Simulation summary

crystal & space group & theory & remark & bulk ballistic conductance per area at 300 K (along [001]) [×10¹⁵ S/m²] \\
\hline
PtAl2 & Fm-3m & PBEsol on rescaled r2SCAN geometries & not checked against measurements & 0.922 \\